Computed values

Ga5NiLu [P4/mmm, No. 123] was studied in HSE12s, where its N(E) within ~0.2 eV of EF equals 0.337 states/eV per atom.
Within SevenNet-0 (machine-learned potential), Ga2Ni4YLa [P-6m2, No. 187] (+3.6% biaxial strain in the (0001) plane) is found to have an E_strain of 17.41 meV per atom and a half-trace of the in-plane stress tensor (compression negative) of 4.344 GPa.
Within r²SCANh, AlInAsSb [Pmc2_1, No. 26] is found to have a calculated Eg^dir of 1.103 eV.
Within r²SCAN+SOC, YbKBr3 [Pm-3m, No. 221] (remark: 4f levels left out) is found to have a hole eff. mass (directional harmonic avg.) of 1.396 m_e.
Within MACE-MPA-0 (machine-learned potential), Fe2Ca3O6 [R-3c, No. 167] is found to have a wavenumber of the lowest-lying optical phonon at the Brillouin zone centre (negative if imaginary) of 123.2 1/cm.
Within PET-MAD-S 1.6 (machine-learned potential), Sn3Ge6Si5 [R3m, No. 160] (remark: without LO-TO splitting) is found to have a highest Γ-point phonon frequency of 464 1/cm.
Within LDA, NaBaVF6 [P312] (+0.5% biaxial strain in the (0001) plane) is found to have a maximum site-projected spin moment of 1.710 Bohr magnetons, an E_strain of 0.135 meV per atom and a half-trace of the in-plane stress tensor (compression negative) of 0.293 GPa.
La4Ba4Sb3As [Amm2, No. 38] was studied in HSE06 (remark: doubtful: it includes the strain energy of another functional's geometry), where its formation energy per atom equals -1.0 eV atom⁻¹.
SnGeSeTe [R3m, No. 160] was studied in MACE-MPA-0 (machine-learned potential), where its formation energy per atom equals -0.3 eV atom⁻¹.
C18H18Br2N2O2 [P-1, No. 2] (at 1 GPa) was studied in HSE06+D3(BJ), where its calculated band gap equals 4.4 eV.
Sn5Si8C [R3m, No. 160] was studied in LDA, where its N(E) within ~0.4 eV of EF equals 0.145 states/eV per atom.
Al5Cu3NiPt [P4mm, No. 99] was studied in PBEsol (remark: doubtful), where its G_Hill equals 51.67 GPa, its isotropic Young's modulus in the Voigt–Reuss–Hill (VRH) scheme equals 139.1 GPa, its elastic stiffness constant C33 equals 180.7 GPa, its ν_VRH equals 0.346, its isotropic aggregate VP equals 5.429 km/s and its transverse wave speed cT in a polycrystalline solid equals 2.634 km/s.